First-principles data

- HfO₂ on indium-terminated (001) InAs, As atom (bonded to 1 Si at 2.42 Å and 3 In at 2.67 to 2.74 Å; bonded to the added Si; 1.9 Å into the InAs from the interface) at an In dangling bond (backed by two As and one O) with Si in place of the In (charge +1; spin moment 1 μB; 0.1 Å into the InAs from the interface) in a stack: HSE06 ΔSCF (remark: atoms' shifts narrowly missed their lab check; one small model of the interface; the mean of any spin-split line) ΔE_B(As 3d) relative to the same atom in the defect-free system 0.21 eV
- Al₂O₃ film on the In₀.₅Ga₀.₅As(110) substrate, As atom (bonded to 1 F at 1.89 Å, 1 Ga at 2.41 Å and 1 In at 2.65 Å; bonded to the added F; 0.7 Å into the In0.5Ga0.5As from the interface) at an As dangling bond (backed by two Ga and one In) with added F (charge 0; 0.9 Å into the In0.5Ga0.5As from the interface) in a stack: r2SCAN ΔSCF on HSE06 geometries (remark: atoms' shifts narrowly missed their lab check; one small model of the interface; the alloy is an ordered stand-in) As 3d core-level shift relative to the mean binding energy inside defect-free In₀.₅Ga₀.₅As 1.15 eV
- CuAu-I ordered InGaAs2 (P-4m2), Sn on In's site next to a vacancy of Ga, In and Ga in alternate (001) planes (the real alloy is mostly random), charge -2, atom: As with 1 Ga at 2.47 Å, 1 Sn at 2.59 Å and 1 In at 2.62 Å, 2.3 Å from the defect: HSE06 ΔSCF on r2SCAN geometries (remark: such values missed their lab check; one k-point can split like atoms by about 0.3 eV) ΔBE(As 3d) vs. defect-free bulk -0.61 eV
- zinc-blende GaAs (F-43m), gallium-site silicon next to gallium-site magnesium, charge 0, atom: As with 1 Si at 2.35 Å, 2 Ga at 2.46 Å and 1 Mg at 2.57 Å, 2.4 Å from the defect: r2SCAN ΔSCF (remark: such values missed their lab check; one k-point can split like atoms by about 0.3 eV) ΔBE(As 3d) vs. defect-free bulk -0.02 eV, As 3d initial-state CLS vs. defect-free bulk -0.11 eV, final-state term of the As 3d CLS (referenced to the defect-free bulk) 0.09 eV
- cubic BAs, hydrogen interstitial defect next to boron-site beryllium, charge 0, atom: As with 1 H at 1.63 Å, 3 B at 2.06 to 2.07 Å and 1 Be at 2.44 Å, 1.6 Å from the defect: r2SCAN ΔSCF (remark: such values missed their lab check; one k-point can split like atoms by about 0.3 eV) ΔBE(As 3d) vs. defect-free bulk 0.41 eV, As 3d initial-state CLS vs. defect-free bulk 0.53 eV, final-state term of the As 3d CLS (referenced to the defect-free bulk) -0.12 eV
- cubic diamond (C), magnesium on a lattice site next to arsenic on a lattice site, charge -1, atom: As with 3 C at 1.82 Å and 1 Mg at 2.16 Å, part of the defect: r2SCAN ΔSCF (remark: such values missed their lab check; one k-point can split like atoms by about 0.3 eV) As 3d XPS chemical shift vs. As on the C site (q = +1) -4.29 eV, initial-state contribution to the As 3d core-level shift relative to substitutional As on the C site in charge state +1 -4.23 eV, core-hole screening contribution to the As 3d binding-energy shift with respect to substitutional As_C with charge +1 -0.06 eV